DFT results

compound & method & remark & nearest-neighbor Ga distance at the saddle point of the minimum-barrier hop [Å] & adatom z coordinate at the saddle point of the easiest hop, with the clean surface's topmost atom at z = 0 [Å] & Bader charge at the saddle point of the lowest-barrier hop [e] & absolute value of the Hirshfeld-projected spin moment on the adatom, easiest-hop TS [μ_B] \\
\hline
single Cu adatom on Mo(110) with Ga in a quarter of its top layer & r2SCAN+rVV10 & the added element's arrangement is assumed & 2.36 & 1.72 & -0.18 & 0.00 \\